{"compound": "tetragonal NaZnBi", "space_group": "No. 129", "method": "G0W0@HSE06 with spin-orbit coupling", "E_inv (G0W0, negative for inverted bands) [eV]": 0.13, "class margin from G₀W₀ quasiparticle energies [eV]": 0.13, "lasting inversion energy E_inv at the G_0W_0 level [eV]": 0.13}